First-principles data

Crystal  Space group  Case  measured  Method  Result
SrBaZr2O6  P4/mmm  -  -  r²SCAN+rVV10  volume 14.5 Å³/atom
NiPdSi  F-43m  -  -  r²SCAN  density of states within about 0.2 eV of the Fermi level 0.562 states/eV per atom; mean Fermi velocity 7.211 10⁵ m/s
potassium chloride  -  -  band gap = 8.4 eV (direct)  r²SCAN  calculated band gap 5.83 eV
TaGeSi  I4mm  under uniaxial strain of -1% in the [110] direction  -  PET-OMat-S (machine-learned potential)  volume 15.5 Å³/atom